DFT results

compound, space group, theory, remark, energy of formation [eV per atom]
SrTiO2Se, "Pmm2, orthorhombic", SevenNet-0 (machine-learned potential), doubtful: it relaxed to a cell whose proportions differ from the given one's by over 8%, -2.43